Simulation summary

PdGa5 (I4/mcm) by r²SCAN => net magnetization 0.00 μB per atom